First-principles data

compound, space group, case, method, remark, result
C in place of one Ta atom 3.7 Å below the N-terminated ε-TaN(10-11) surface, -, C relaxes off the site, rev-vdW-DF2, "metastable, as a structure with a displaced host atom lies over 1 eV lower", shortest d(C–Ta) 2.28 angstrom
cubic diamond (carbon), -, "Ge at a substitutional site neighboring a C interstitial, charge -1, Cs symmetry, local vibrational mode: the 3rd highest of 5 found about its light atoms, mostly of atoms other than the defect's C", r²SCAN, "the defect has a further local mode, which wasn't calculated", harmonic vibrational frequency 1459 cm⁻¹
zinc-blende GaAs, F-43m, "Cr on Ga's site, charge -1, spin 2, about Cs symmetry, nucleus: As with 3 Ga at 2.41 to 2.43 Å and 1 Cr at 2.51 Å, 2.51 Å from the atom with the most spin", PBEsol on HSE06 geometries, the isotropic part lacks core polarization; in a test radical the isotropic part was over 25% off the all-electron value, isotropic part of the ⁷⁵As hyperfine interaction -13.0 MHz; ⁷⁵As dipolar hyperfine coupling A_dip (A∥ = A_iso + 2A_dip) -2.44 MHz
(0001)-oriented α-Al₂O₃ with its surface hydroxylated to 15.3 bridging OH per nm², -, "F atom (in C5HF6O2, which has no bond to the surface; bonded to C; one of 6 alike) of reacted hexafluoroacetylacetone (enol) (split into C5HF6O2 (with no bond to the surface) and H (on O)), coverage 0.73 per nm²", r2SCAN ΔSCF on r2SCAN+rVV10 geometries, not checked against measurements; other products may be lower, "core-level F 1s binding-energy shift relative to F bonded to C in gaseous Hhfac, a mean over 6 such atoms -1.97 eV; initial-state part of the F 1s shift (relative to F bonded to C in gaseous Hhfac, a mean over 6 such atoms) -1.31 eV; final-state (screening) part of the F 1s shift (relative to F bonded to C in gaseous Hhfac, a mean over 6 such atoms) -0.66 eV"
α-cristobalite SiO2(101) with 4.9 single silanols per nm², -, "reaction O-H* + O-Sn(NMe2)3* → (O)2Sn(NMe2)2* + HNMe2 (later ligand exchange; following O-H* + Sn(NMe2)4 → O-Sn(NMe2)3* + HNMe2; the grafted Sn is bonded to one O of the surface), 1.63 nm² cell", rev-vdW-DF2//r2SCAN+rVV10, r2SCAN+rVV10 missed its lab check on barriers; a higher saddle may lie on the way; the saddle covers only a later part of the step, "activation energy 0.10 eV; largest energy rise from any state to any later state along the reaction coordinate, including product desorption 0.23 eV"
"hydroxylated anatase TiO2(001), with 4.7 terminal OH per nm²", -, "Mo atom (bonded to 2 O and 2 Cl, and to O of the surface) of intact adsorbed MoO2Cl2, coverage 0.78 per nm²", HSE06 ΔSCF on r2SCAN+rVV10 geometries, "not checked against measurements; the real surface's full reconstruction is left out; less sure, as electrons probably drifted into a level that the hole pulls down; less sure for a transition metal in a compound", ΔBE(Mo 3d5/2) vs. Mo bonded to 2 O and 2 Cl in MoO₂Cl₂(g) -0.92 eV
amorphous In-Zn oxide (In:Zn = 1:5), -, "O atom (bonded to 1 In and 3 Zn; 3.55 Å from the defect) at an O vacancy holding one H (charge +1; as H on metal; the missing O was bonded to 2 In and 1 Zn; nearest metals Zn at 2.0 Å, In at 2.1 Å, In at 2.5 Å, Zn at 2.8 Å and Zn at 3.2 Å)", r²SCAN, such values missed their lab check; a learned potential made the glass, nuclear quadrupole coupling constant C_Q of ¹⁷O 1.13 MHz; ηQ 0.57
C on O's site near the interface of amorphous SiO2 on amorphous InGaZnO4, -, 6.4 Å into the amorphous InGaZnO4 from interface 2, HSE06, one site in one model; one charge is only metastable; the glass itself may hold the carrier; includes a wider rearrangement of the stack; an unsure charge correction; this method missed its lab check, defect level (+4/+2) above EV of a-InGaZnO₄ 2.89 eV
dissociation of adsorbed MoO₂Br₂ into adsorbed MoOBr₂ and O on CH₃-precovered Mo(321) (7.2 CH₃ per nm²), -, 1.11 nm² cell, optB88-vdW//rev-vdW-DF2, "the same calculation in rev-vdW-DF2 missed its lab check on clean surfaces' barriers; the barrier may be too high, as the path starts above the reactants' lowest state; the layer rearranges into a higher form than its reference, and a lower one may exist; the search may have missed a lower arrangement of the layer", "saddle-point energy with respect to the gaseous reactant -2.52 eV; transition-state energy relative to that on the clean surface, both referenced to the gas phase 3.64 eV"
non-crystalline Ga-Zn oxide of metal composition Ga:Zn = 5:1, -, "Ga atom (with a share of the trapped electrons; neighbours O at 1.86, 1.88 and 1.90 Å; nearest metal Ga at 2.43 Å; 1.55 Å from the defect) at an O vacancy holding one H (charge -1; as H on metal; the missing O was bonded to 3 Ga; nearest metals Ga at 1.5 Å, Ga at 1.5 Å, Ga at 1.8 Å, Ga at 3.3 Å and Ga at 3.5 Å)", LAK on r2SCAN geometries, such values missed their lab check; a learned potential made the glass; metals trap two of the electrons, ⁷¹Ga quadrupole coupling C_Q (eQV_zz/h) 18.3 MHz; ηQ 0.49
bare monoclinic WO₃(001) substrate, -, "ordered monolayer of the carboxylic acid C8H8O2 (R-COOH → RCOO* + H*, R = benzyl, H* on a surface anion), 1.84 molecules per nm², 1 per cell", BEEF-vdW on rev-vdW-DF2 geometries, "not checked against measurements; protons moved, so the layer isn't quite the equation's product", "average reaction energy per adsorbate (uncoated surface and gas as reference, negative = favourable) -1.08 eV"
reaction Ru(chd)(CO)3* → Ru(CO)3* + chd* on Al-terminated RuAl(100) precovered with 1.9 CH3CH(CH2)CH3 per nm², -, "1.61 nm² cell, chd: 1,3-cyclohexadiene", optB88-vdW//rev-vdW-DF2, the same calculation in rev-vdW-DF2 missed its lab check on clean surfaces' barriers; a lower path may have been missed; DFT didn't follow the whole path, barrier height from the adsorbed reactant to the transition state 0.63 eV
polar Pca2_1 Hf₀.₅Zr₀.₅O₂(111) slab between the (0001) faces of two ruthenium electrodes shorted together, -, "6 cation planes thick, ordered alloy, hcp Ru strained to fit the film, abrupt single-domain model, polarization counted from cubic fluorite, with Al in place of the metal of the electrode's first plane at its top interface, polarized away from the top interface, at the interface that the polarization points away from", r2SCAN+rVV10, not checked against measurements, areal density of Zr(film)–Al(electrode) contacts 13.3 per nm²; minimum Zr(film)–Al(electrode) interatomic distance d_min 3.06 angstrom; average Zr(film)–Al(electrode) bond length 3.28 angstrom
H₂O₂-induced Zr–N bond breaking without O–O dissociation at an oxidized zirconium nitride surface in water (cluster model: ZrF₃-NH₂), -, "3 further explicit waters, etchant at 1 mol/L, a path on which the metal first binds the new group", ωB97M-V/SMD//B3LYP-D4, "this method missed its lab check; the metal has fewer neighbors than in many solids, so may react far more easily than its film; the metal may hold too few waters; ωB97M-V's barriers on metals are below measured ones", "ΔG‡(25 °C, largest rise from reactants or any earlier minimum) 47.4 kJ mol⁻¹; decadic logarithm of the Eyring–Polanyi rate per bond in s⁻¹ at 25 °C with etchant at 1 mol dm⁻³ 4.5"
wurtzite zinc monoxide, -, "Al replacing Zn neighboring Mg replacing Zn, charge +1, Cs symmetry, local vibrational mode: the 3rd highest of 9", r²SCAN, "its lab check passed, but had no case like this", change in harmonic vibrational frequency on ¹⁸O labelling of one ¹⁶O lying 1.79 Å from the Al of the defect -9.6 cm⁻¹
non-crystalline Ga-Zn oxide of metal composition Ga:Zn = 1:1, -, "Ga atom (bonded to 5 O; to 4 O without the defect; 3.71 Å from the defect) at interstitial H (charge -1; as a hydroxyl; nearest metals Zn at 2.4 Å, Ga at 2.5 Å, Ga at 2.6 Å, Zn at 2.7 Å and Ga at 3.0 Å)", HSE06 on r2SCAN geometries, such values missed their lab check; a learned potential made the glass; metals trap two of the electrons; includes a lasting rearrangement of the glass, ⁷¹Ga quadrupole coupling C_Q (eQV_zz/h) 13.2 MHz